Computed values

| compound | case | method | remark | Al 2p XPS peak position in binding energy (E$_F$ = 0, calibrated to one measured peak) [eV] |
|---|---|---|---|---|
| a-Al$_2$O$_3$ between two Mo(110) contacts (6.2 extra O/nm²) | Al atom (bonded to 5 O at 1.79 to 2.01 Å and 1 Cl at 2.49 Å; bonded to the added Cl; 3.5 Å into the amorphous Al2O3 from the electrode's outer plane) at interstitial Cl (2.2 Å into the amorphous Al2O3 from the electrode's outer plane) in a stack | r²SCAN ΔSCF | atoms' shifts narrowly missed their lab check; one small model of the interface; the stack has a lower, rebuilt form; includes a wider rearrangement of the stack; the oxide's binding energies are probably too high | 75.38 |